formula, space group, case, theory, magnetic-ion contribution to the states at the poorer edge of that gap [%]
pyrochlore gadolinium ruthenate, -, -, r2SCAN+DMFT at 600 K, 0.00
Ca5Co3Si4O16, P-1, -, PBEsol+DMFT at 600 K, 56
Ba3FeO5, Pnma, -, PBEsol+DMFT at 600 K, 41
AlFeO5Ti, C2/m, "double counting: following, bands: pbesol, kelvin: 600", PBEsol+DMFT at 600 K, 0.00
CoO6Si2Zn, C2/c, -, PBEsol+DMFT at 600 K, 0.00
BaGeMnS4, Fdd2, -, PBEsol+DMFT at 600 K, 4
FeTi2O5, Cmcm, -, PBEsol+DMFT at 600 K, 6
CoO7Si2Sr2, C2/c, -, PBEsol+DMFT at 600 K, 69
iron(II) oxide (FeO), C2/c, -, PBEsol+DMFT at 600 K, 0.00
ilmenite-type MgMnO3, -, -, PBEsol+DMFT at 600 K, 64
Mg2Mn3O8, P63mc, -, PBEsol+DMFT at 600 K, 57
Ni2Mn3O8, C2/m, -, PBEsol+DMFT at 600 K, 39
Cs2F8Ni3, C2/m, -, r2SCAN+DMFT at 600 K, 75
TlBa2Cr2F11, I4/mmm, -, r2SCAN+DMFT at 600 K, 86
cubic SrVO3, Pm-3m, -, PBEsol+DMFT at 600 K, 0.00
fayalite (iron orthosilicate), -, -, PBEsol+DMFT at 600 K, 0.00